Simulation summary

La3AsPO [P21/m] by r2SCAN+rVV10 → electric field gradient Vzz at O -0.28 ×10²¹ V/m², O-site field-gradient asymmetry parameter 0.52, abs(CQ) for O 0.171 MHz, highest nuclear quadrupole resonance frequency of oxygen 0.049 MHz
BaIrInSn [R3m] by DFT (r2SCAN) → electric field gradient Vzz at Ir 19.6 ×10²¹ V/m², Ir-site field-gradient asymmetry parameter 0.00
MgAuGa2 [Cmcm], 197Au Mössbauer spectrum by DFT (r2SCAN) → Au Mössbauer ΔEQ -0.48 mm/s, electric field gradient Vzz at Au -4.51 ×10²¹ V/m², Au-site field-gradient asymmetry parameter 0.13
RbLiMnSe2 [I-4m2] by r2SCAN with spin–orbit coupling → orbital magnetic moment of manganese with spins along c 0.019 Bohr magnetons, Mn orbital moment for magnetization along [1 −1 0] 0.015 Bohr magnetons
LaCoNiAs2 [P4/nmm] by r2SCAN with spin–orbit coupling → MCA constant -0.49 MJ/m³, magnetocrystalline anisotropy energy -0.26 meV per magnetic atom
Mg2SnN [P63/mmc] by DFT (r2SCAN) → fraction of daylight transmitted by a 10-nm-thick film 37 %
ordered Bi2Te2.5S0.5 [Cm], electrons by HSE06 with spin–orbit coupling → S at carrier concentration 1e+18 cm⁻³ and T = 600 K -19 uV/K
CuAu-ordered copper indium sulfide, neutral vacant In site (VIn), In-rich by DFT (r2SCAN) (remark: ends as Cu on In's site beside a vacancy of Cu) → formation enthalpy 2.37 eV